First-principles data

Crystal & Case & Functional & Remark & Result \\
\hline
non-crystalline In–Ga–Zn oxide with [In]:[Ga]:[Zn] = 1:1:2 & Zn atom (bonded to 4 O; 3.84 Å from the defect) at an O vacancy (charge 0; the missing O was bonded to 1 In, 1 Ga and 2 Zn; nearest metals Zn at 1.6 Å, In at 1.9 Å, Zn at 2.3 Å, Ga at 2.5 Å and Zn at 3.2 Å) & LAK on r2SCAN geometries & such values missed their lab check; a learned potential made the glass; it may ionize in a larger cell; includes a lasting rearrangement of the glass; the sign means little, as η is near 1 & quadrupole coupling C_Q of ⁶⁷Zn 20.8 MHz \\
4-formula-unit SrTiO$_3$ perovskite supercell with 1 Hf substituted for Ti & stress-free, space group P1 & GGA-PBEsol & not checked against measurements & lowest zone-center optical phonon (20-atom cell, no LO-TO splitting) 30 cm-1; highest zone-center optical phonon (20-atom cell, no LO-TO splitting) 828 cm-1 \\